Computed values

| Formula | Symmetry | Theory | Result | experimental value |
|---|---|---|---|---|
| silicon monotelluride | Cmc21 | r2SCAN+rVV10 | computed band-gap energy 0.65 eV | SiTe (amorphous): optical gap = 1.24 eV (mobility edge to mobility edge transition, pump-probe reflectivity) |
| Na4Cu3FeO8 | P2/m | r2SCANh | formation energy -1.29 eV atom⁻¹ | - |
| beta-NaFeO2-type magnesium silicon nitride | - | r2SCAN with independent particles and HSE06's gap | Abbe number Vd 45.3; polarization anisotropy of the absorption onset 0.31 eV; ε∞ (IPA) 3.87; maximum theoretical power conversion efficiency (PCE) of a solar absorber layer 500 nm thick 0.0 %; abs. coeff. (589 nm) 0.00 per μm | - |
| Y3MoO6 | Ia-3 | HSE | maximum atomic magnetic moment μ_max 1.79 μ_B; Js 0.00 T; min(E_non-FM) − EFM -4 meV per magnetic atom | - |
| (211) chalcopyrite BeGeAs2 surface | - | r²SCAN | specific surface energy 1.00 J m⁻² | - |
| ordered ZnSn0.5Si0.5N2 | Pc | r²SCAN | K0 178 GPa | - |
| Sr2Ca2Sb2O | I4/mmm | derived from AMSET without the carriers' screening of phonons (r2SCAN's bands fitted to HSE06's, with spin-orbit coupling), and from the phonons' Boltzmann equation (r2SCAN+rVV10) | dimensionless figure of merit at 600 K, optimized over hole concentration, with the phonon thermal conductivity scaled from 300 K 0.161 | - |
| Co2CuGe2 | Pnma | r²SCAN | modulus of elasticity in shear 58 GPa; Young's modulus 154 GPa | - |
| ordered Hf0.5Zr0.5S3 | Pm | HSE | computed band-gap energy 1.96 eV | - |
| TaNb4C4 | I4/m | derived from Eliashberg theory (on r2SCAN's linear response, with PBEsol's spin-orbit correction) | depairing critical current density in the clean limit 30 MA/cm² | - |
| YRuO3 | Pnma | r²SCAN | modulus of elasticity in shear 78 GPa; Young's modulus 208 GPa | - |
| hafnium molybdate | P-3m1 | r2SCAN+rVV10 | computed band-gap energy 3.76 eV | - |
| KGeON | Pca21 | r²SCAN | K0 82 GPa | - |
| LaAgHg5 | P4/mmm | r2SCAN, with independent particles | Im(ñ) of the film at 248 nm 1.77; n_film(248 nm) 1.16 | - |
| MgZnSnO4 | P4122 | r2SCAN+rVV10 | computed band-gap energy 2.90 eV | - |
| Na3Ag | Pmmn | G0W0@r2SCAN | G0W0 electron lifetime at 2 eV 3.8 fs; λ_IMFP of electrons at an energy of 2 eV (G0W0) 2.6 nm; λ_IMFP of electrons at an energy of 5 eV (G0W0) 1.0 nm; inelastic lifetime τ of 2 eV holes in the G0W0 approximation 4.4 fs; hole IMFP at 2 eV (G0W0) 1.6 nm | - |
| Pd3B | Pnma | a learned potential, harmonic, on a structure that the potential relaxed and DFT didn't | minimum optical mode frequency at Γ from a machine-learning force field (MLFF, imaginary modes negative) 70 cm^-1; ω_max(Γ) (MLIP, no LO-TO splitting) 550 cm^-1; lowest phonon frequency at cell-doubling wavevectors from a machine-learning potential (negative if imaginary) 44 cm^-1; wavenumber of the largest imaginary mode from a machine-learned force field (written as negative, 0 if absent) 0 cm^-1; upper limit of the phonon spectrum predicted by an ML potential 550 cm^-1; mean phonon frequency ⟨ω⟩ (MLIP) 217 cm^-1 | - |
| Cs3CoBr5 | I4/mcm | r2SCAN+U | modulus of elasticity in shear 7 GPa; Young's modulus 17 GPa | - |
| Tb2Fe3Al | R-3m | r²SCAN | density 8.16 g/cc; formation energy ΔEcp relative to the most competing phases 42 meV/atom; D(EF) 0.69 per eV per atom | - |
| AlSiCN | P3m1 | DD-RSH-CAM | computed band-gap energy 4.96 eV | - |
| chalcopyrite-type LiPN2 | - | r²SCAN | computed lowest direct bandgap 5.23 eV | - |
| Nb4GeC2 | Cmcm | r²SCAN | modulus of elasticity in shear 105 GPa; Young's modulus 274 GPa | - |
| FeB-type hafnium monosilicide | Pnma | r2SCAN, intrinsic part, bands filled at 300 K | collinear spin Hall conductivity from r2SCAN with spins parallel to the spin current 162 ħ/e S/cm; σSH (r2SCAN) -1003 ħ/e S/cm | - |
| Rh2Se3 | Pbcn | r²SCAN | atomic volume 18.3 Å³/atom | - |